With r²SCAN+rVV10, we obtain for triclinic C₄H₁₂N₆O₃ in P1̄, no. 2 a H–N nearest-neighbor distance of 1.01 Å, a C–H nearest-neighbor distance of 1.09 Å, an O–N nearest-neighbor distance of 1.23 Å and a C–N nearest-neighbor distance of 1.33 Å.

With r²SCAN+rVV10, we obtain for K2AuP in Cmcm a ∂Eg/∂p of -19.5 meV/GPa, a calculated band-gap deformation potential dE_g/d ln V of 0.51 eV, a calculated volume deformation potential of the minimum direct band gap of 0.51 eV and a bulk modulus −V(∂P/∂V) of 26.2 GPa.